compound, symmetry, system, method, remark, result
"(Ca, Ti)-codoped w-AlN with Ca on 8.33% and Ti on 8.33% of cation sites", -, "(0001) epitaxial film, +1% biaxial strain, alloy modeled by one Al40Ca4Ti4N48 SQS", r2SCAN+rVV10, this method missed its lab check, optical dielectric constant normal to the c-axis 4.74; out-of-plane optical dielectric constant (parallel to c) 5.01
metallic rhodium, "Fm-3m, no. 225", "S_i at the 1/2⟨110⟩ 60° dislocation, Burgers vector b = 1/2⟨110⟩, ξ = ⟨110⟩, glide on (111), linear defect density of 1 per 8.0 Å", RPBE on PBEsol geometries, the same calculation in r2SCAN missed its lab check in other metals, binding energy to the dislocation (positive = attractive) 1.81 eV
"MoF6/c-TaN(100), clean surface, distorted", -, "coverage 0.65 per nm², reacted: split into MoF5 (on N and Ta) and F (on Ta), 1 Mo-F bond opened", r2SCAN+rVV10, "this method missed its lab check; the thin slab distorts; the surface is metastable, as it has a lower form; other products may be lower", reactive adsorption energy relative to the gas-phase molecule (negative = exothermic) -5.89 eV
interstitial H in amorphous In-Ga-Zn oxide (In:Ga:Zn = 1:2:1), -, "171-atom sample no. 2, Fermi level at the conduction band minimum, against ½H2", HSE06 (relaxed in HSE06), a learned potential made the glass; not checked against measurements; includes a lasting rearrangement of the glass, lowest formation energy over all sites for a hydroxyl next to two trapped electrons at charge -1 -0.14 eV
O2 on an a-SiO2 surface with an OH density of 4.1 nm⁻², -, "coverage 0.69 × 10¹⁴ cm⁻², molecular state", r2SCAN+rVV10, "one small patch, and a learned potential made the glass; the surface is metastable, as it has a lower form", shortest non-bonded adsorbate O to surface O distance 2.95 Å; largest change in oxygen-oxygen bond length on adsorption 0.001 Å
pair of neutral Co and Mo atoms in vacuum, -, putative electronic ground state, scalar-relativistic r2SCAN, -, energy of the second-lowest electron configuration found relative to the lowest at r = 0.45 Å 0.15 eV; energy of the second-lowest electron configuration found relative to the lowest at r = 0.5 Å 0.07 eV; energy of the second-lowest electron configuration found relative to the lowest at r = 0.6 Å 0.02 eV; energy of the second-lowest electron configuration found relative to the lowest at r = 0.7 Å 0.03 eV; energy of the second-lowest electron configuration found relative to the lowest at r = 0.8 Å 0.19 eV; energy of the second-lowest electron configuration found relative to the lowest at r = 0.9 Å 0.05 eV
otherwise H-covered Si(001)-2×1, -, "reaction Si2H6(g) → SiH3* + SiH3* (dissociative adsorption; SiH3 goes to the Si atom and SiH3 to the C atom) at the two atoms of one dimer (bare Si and bare C), 2.36 nm² cell", transition-state theory on ωB97M-V//r2SCAN+rVV10 with a CCSD(T) cluster correction, r2SCAN+rVV10 missed its lab check on barriers, "log10 of the reaction rate per free site in s⁻¹ from the gas at 1 Torr and 400 °C 0.3; log10 of the reaction rate per free site in s⁻¹ from the gas at 1 Torr and 600 °C 0.6; log10 of the reaction rate per free site in s⁻¹ from the gas at 1 Torr and 800 °C 0.9; log10 of the reaction rate per free site in s⁻¹ from the gas at 1 Torr and 1000 °C 1.1; log₁₀ of the first-order rate constant for reaction from the adsorbed state, in s⁻¹, at 400 °C 7.0; log₁₀ of the first-order rate constant for reaction from the adsorbed state, in s⁻¹, at 600 °C 8.1"
amorphous In-Zn oxide (In:Zn = 1:1), -, "O atom (bonded to 4 Zn; 3.74 Å from the defect) at an O vacancy holding two H (charge +2; as one H on metal and a hydroxyl; the missing O was bonded to 3 In and 1 Zn; nearest metals Zn at 1.9 Å, In at 2.2 Å, In at 2.2 Å, In at 2.7 Å and Zn at 3.3 Å)", LAK on r2SCAN geometries, such values missed their lab check; a learned potential made the glass; the structure isn't a minimum in HSE06, ¹⁷O quadrupolar coupling constant C_Q 2.27 MHz